DFT results

Calculations on the aqueous cleavage of the Si-O bond of Si(OH)-O at a corner of the prism Si6O9, on the edge between its two triangles, whose other corners bear H (a cluster model of SiO2) by water (helped by H3PO4) (3 further explicit waters, etchant at 1 mol/L, associative path) with ωB97M-V/C-PCM//B3LYP-D4 (remark: this method missed its lab check) yield a Gibbs free energy of the reactant complex relative to the separated reactants at 25 °C of 19.5 kJ mol⁻¹, a Gibbs free energy of the first transition state (Si-O bond formation) relative to the separated reactants at 25 °C of 62.7 kJ mol⁻¹, a Gibbs free energy of the first intermediate (adduct) relative to the separated reactants at 25 °C of 47.0 kJ mol⁻¹, a Gibbs free energy of TS2 (2 H transfers) relative to the separated reactants at 25 °C of 83.0 kJ mol⁻¹, a free energy of intermediate 2 (an adduct) with respect to the isolated reactants at 25 °C of 81.3 kJ mol⁻¹ and a Gibbs free energy of the third transition state (Si–O cleavage with 3 H transfers) relative to the separated reactants at 25 °C of 108.6 kJ mol⁻¹.
Calculations on an unsupported (10-10) nanosheet of 5 cation layers taken from the wurtzite polymorph of ZnO (P6_3mc) (bare) with r2SCAN+rVV10 (remark: not checked against measurements) yield a mean QTAIM charge of the cations in cation plane 1 from the surface (top and bottom averaged) of 1.24 e, a mean QTAIM charge of the cations in cation plane 2 from the surface (top and bottom averaged) of 1.26 e and a mean QTAIM charge of the cations in cation plane 3 from the surface (top and bottom averaged) of 1.27 e.